DFT results

With hybrid DFT (HSE06), we obtain for the point defect O_i in tetragonal barium zirconium oxide in I4/mcm, No. 140 (remark: further charges may be stable) a transition level above valence band (0/-2) of 2.62 eV and a transition level below conduction band (0/-2) of 2.08 eV.
Calculations on the (0001) facet of rhombohedral Ba2CaB6O12 in R-3c, No. 167 (top layer Ba, then B3O6, from the bulk band edges) with DFT (r2SCAN) yield an ionization potential of 5.7 eV.
Calculations on the (001) facet of monoclinic Ba2Cu(PO4)2 in C2/m, No. 12 (top layer O, then O and Ba, from the bulk band edges) with hybrid DFT (HSE06) yield an ionization potential of 6.9 eV.
With r2SCAN+rVV10, we obtain for the (10-11) facet of trigonal AlGeTe3 in P-31m, No. 162 (top layer Te, then Al, from the bulk band edges) an ionization potential of 5.6 eV.
Calculations on the (110) facet of tetragonal ordered Ag2Te0.5S2.5 in I4/m, No. 87 (top layer Ag, then S, S, Ag and TeS) with DFT (r2SCAN) yield an outer atoms move out from slab middle (Ag) of -0.17 Å.
Calculations on the point defect N_O in huntite-type holmium aluminium borate (site 9e at 0.59 0 0.5) with r2SCAN with HSE06 band edges (remark: further charges may be stable; 4f levels left out) yield a transition level above valence band (0/-1) of 2.90 eV and a transition level below conduction band (0/-1) of 4.63 eV.
Calculations on one palladium and one yttrium atom with their lattice sites swapped in cubic YPd3S4 in Pm-3n, No. 223 (charge: 0) with DFT (r2SCAN) (remark: ends as another defect, in which an exchanged atom lies far from the site that it was given) yield an energy to exchange two nearby atoms of 2.47 eV.
With r2SCAN with HSE06 band edges, we obtain for the point defect K_Ba in 1:2 ordered perovskite barium magnesium tantalum oxide (site 2d at 1/3 2/3 0.34, in the growth that favours it most) (remark: further charges may be stable) a formation energy with Fermi level in mid gap of -0.40 eV.
With r2SCAN with HSE06 band edges, we obtain for O vacancy in BiZn2VO6 in P-1 (site 2i at 0.44 0.62 0.19) a zero phonon line (hole capture at charge +1) of 2.70 eV, a relaxation energy (hole capture at charge +1) of 1.20 eV, a mean phonon energy (hole capture at charge +1) of 61 meV, a lower bound on the Huang Rhys factor (hole capture at charge +1) of 19.8, a classical barrier to nonradiative capture (hole capture at charge +1) of 0.47 eV and an emission peak if radiative (hole capture at charge +1) of 1.50 eV.
With r2SCAN+rVV10, we obtain for a random mixed crystal of CuAl(Te1−xSx)2 (x = 0.25) in I-42d, No. 122 a mixing energy of 41.0 meV/atom, an interaction parameter of 0.438 eV per shared site, a density of 5.02 g/cm³ and a volume above Vegard's law of 0.1 %.
Calculations on N on O's site in YBi(PO4)2 in I-4m2 (site 8i at 0.17 0 0.66, in the growth that favours it most) with r2SCAN with HSE06 band edges yield a formation energy with Fermi level in mid gap of 1.64 eV.
Calculations on the (11-20) facet of zeta′-Ag2Ga (top layer 2 Ga (out of 3 Ga), then Ag) with DFT (r2SCAN) yield a work function of 4.5 eV.
With r2SCAN+rVV10 with HSE06 band edges, we obtain for interstitial O in antiperovskite Sr3SnO in Pm-3m (in the growth that favours it most) (remark: further charges may be stable) a formation energy with Fermi level in mid gap of 1.65 eV.
With DFT (r2SCAN), we obtain for the neutral point defect V_Si in orthorhombic Sc2SiS in Cmcm, No. 63 (Si-rich) a unrelaxed formation energy of 2.61 eV and a change of net moment of 0.0 μB.
With hybrid DFT (HSE06), we obtain for the (100) facet of orthorhombic ordered Cd0.25Zn0.75Se in Amm2, No. 38 (top layer CdZnSe2, then Zn2Se2, from the bulk band edges) an ionization potential of 6.1 eV.
Calculations on a random mixed crystal of GexSi1−xO2 (x = 0.738) in P42/mnm, No. 136 with DFT (r2SCAN) yield a mixing energy of 17.0 meV/atom, an interaction parameter of 0.264 eV per shared site, a density of 5.78 g/cm³ and a volume above Vegard's law of 0.1 %.